First-principles data

Q: What does DFT (r2SCAN) give for La7Rh5 [C2/m]?
A: The free-carrier plasma energy without interband screening is 2.77 eV, the minimum Drude plasma frequency over polarization directions is 2.62 eV, the first (lowest) plasmon energy is 10.59 eV, the α_s (opaque sample) is 45 %, the luminous transmittance of a 10 nm thick film is 22 % and the energy width ΔE of the hyperbolic window is 0.00 eV.

Task: estimate the DFT (r2SCAN) result for In3Al [R-3m].
Answer: free-carrier plasma energy without interband screening 9.59 eV, minimum Drude plasma frequency over polarization directions 8.69 eV, first (lowest) plasmon energy 11.63 eV, localized surface plasmon resonance quality factor −ε_1/ε_2 at 633 nm 3.3, α_s (opaque sample) 8 % and luminous transmittance of a 10 nm thick film 13 %

Task: estimate the DFT (r2SCAN) result for Au2Fe3 [No. 139].
Answer: free-carrier plasma energy without interband screening 6.73 eV, minimum Drude plasma frequency over polarization directions 6.19 eV, localized surface plasmon resonance quality factor −ε_1/ε_2 at 633 nm 0.60, α_s (opaque sample) 32 %, luminous transmittance of a 10 nm thick film 28 % and energy width ΔE of the hyperbolic window 0.00 eV

Task: estimate the DFT (r2SCAN) result for CaCu2Si2Y [No. 164].
Answer: free-carrier plasma energy without interband screening 3.83 eV, minimum Drude plasma frequency over polarization directions 0.66 eV, first (lowest) plasmon energy 2.96 eV, width Δ(ħω) of the transparency band above the plasmon 0.00 eV, localized surface plasmon resonance quality factor −ε_1/ε_2 at 633 nm 0.72 and α_s (opaque sample) 41 %

Q: What does DFT (r2SCAN) give for PdZnZr4 [No. 97]?
A: The free-carrier plasma energy without interband screening is 3.13 eV, the minimum Drude plasma frequency over polarization directions is 2.83 eV, the first (lowest) plasmon energy is 15.74 eV, the localized surface plasmon resonance quality factor −ε_1/ε_2 at 633 nm is 0.43, the α_s (opaque sample) is 35 % and the luminous transmittance of a 10 nm thick film is 26 %.

Task: estimate the DFT (r2SCAN) result for BiGeLa2Pd2 [No. 187].
Answer: free-carrier plasma energy without interband screening 2.99 eV, minimum Drude plasma frequency over polarization directions 1.40 eV, first (lowest) plasmon energy 11.82 eV, localized surface plasmon resonance quality factor −ε_1/ε_2 at 633 nm 0.07, α_s (opaque sample) 50 % and luminous transmittance of a 10 nm thick film 44 %

Task: estimate the DFT (r2SCAN) result for Al4Pd2Y3 [No. 12].
Answer: free-carrier plasma energy without interband screening 2.86 eV, minimum Drude plasma frequency over polarization directions 2.24 eV, first (lowest) plasmon energy 13.39 eV, localized surface plasmon resonance quality factor −ε_1/ε_2 at 633 nm 0.46, α_s (opaque sample) 40 % and luminous transmittance of a 10 nm thick film 34 %

Q: What does DFT (r2SCAN) give for BaCa2Rh [No. 63]?
A: The free-carrier plasma energy without interband screening is 2.72 eV, the minimum Drude plasma frequency over polarization directions is 2.53 eV, the first (lowest) plasmon energy is 8.70 eV, the localized surface plasmon resonance quality factor −ε_1/ε_2 at 633 nm is 0.15, the α_s (opaque sample) is 46 % and the luminous transmittance of a 10 nm thick film is 34 %.

Task: estimate the DFT (r2SCAN) result for MoPt3Rh [No. 8].
Answer: free-carrier plasma energy without interband screening 3.06 eV, minimum Drude plasma frequency over polarization directions 2.68 eV, localized surface plasmon resonance quality factor −ε_1/ε_2 at 633 nm 0.12, α_s (opaque sample) 30 %, luminous transmittance of a 10 nm thick film 8 % and energy width ΔE of the hyperbolic window 0.00 eV

Q: What does r²SCAN+rVV10 give for GaGeTe2Y4 [No. 10]?
A: The free-carrier plasma energy without interband screening is 2.44 eV, the minimum Drude plasma frequency over polarization directions is 1.68 eV, the first (lowest) plasmon energy is 15.02 eV, the α_s (opaque sample) is 59 %, the luminous transmittance of a 10 nm thick film is 46 % and the energy width ΔE of the hyperbolic window is 0.00 eV.

Q: What does DFT (r2SCAN) give for CuRh2Zr3 [No. 65]?
A: The free-carrier plasma energy without interband screening is 5.06 eV, the minimum Drude plasma frequency over polarization directions is 4.14 eV, the first (lowest) plasmon energy is 11.92 eV, the localized surface plasmon resonance quality factor −ε_1/ε_2 at 633 nm is 0.69, the α_s (opaque sample) is 38 % and the luminous transmittance of a 10 nm thick film is 41 %.

Task: estimate the r²SCAN+rVV10 result for La4Au3Sb8 [P-4m2].
Answer: free-carrier plasma energy without interband screening 4.12 eV, minimum Drude plasma frequency over polarization directions 1.11 eV, first (lowest) plasmon energy 13.31 eV, α_s (opaque sample) 45 %, luminous transmittance of a 10 nm thick film 25 % and energy width ΔE of the hyperbolic window 0.00 eV

Task: estimate the r²SCAN+rVV10 result for S3SeSn3 [No. 63].
Answer: free-carrier plasma energy without interband screening 3.25 eV, minimum Drude plasma frequency over polarization directions 2.45 eV, first (lowest) plasmon energy 16.79 eV, α_s (opaque sample) 58 %, luminous transmittance of a 10 nm thick film 32 % and energy width ΔE of the hyperbolic window 0.00 eV

Task: estimate the DFT (r2SCAN) result for BP2Ti6 [No. 189].
Answer: free-carrier plasma energy without interband screening 2.29 eV, minimum Drude plasma frequency over polarization directions 1.41 eV, first (lowest) plasmon energy 19.82 eV, localized surface plasmon resonance quality factor −ε_1/ε_2 at 633 nm 0.14, α_s (opaque sample) 44 % and luminous transmittance of a 10 nm thick film 26 %

Q: What does DFT (r2SCAN) give for BaRhAl11 [C2/m]?
A: The free-carrier plasma energy without interband screening is 5.47 eV, the minimum Drude plasma frequency over polarization directions is 4.11 eV, the first (lowest) plasmon energy is 14.56 eV, the localized surface plasmon resonance quality factor −ε_1/ε_2 at 633 nm is 0.61, the α_s (opaque sample) is 26 % and the luminous transmittance of a 10 nm thick film is 14 %.

Q: What does DFT (r2SCAN) give for BaCa2Pt2 [No. 139]?
A: The free-carrier plasma energy without interband screening is 2.65 eV, the minimum Drude plasma frequency over polarization directions is 2.40 eV, the first (lowest) plasmon energy is 6.57 eV, the α_s (opaque sample) is 52 %, the luminous transmittance of a 10 nm thick film is 46 % and the energy width ΔE of the hyperbolic window is 0.00 eV.